We ran r2SCAN and r2SCAN+rVV10 on Zn2TeSe [No. 160] (remark: signs depend on the cell's orientation) and found that its Pockels tensor component r33 (electronic part) is -3.99 pm/V, its Pockels tensor component r22 (electronic part) is 2.20 pm/V, its Pockels tensor component r13 (electronic part) is 1.41 pm/V and its Pockels tensor component r51 (electronic part) is 1.41 pm/V.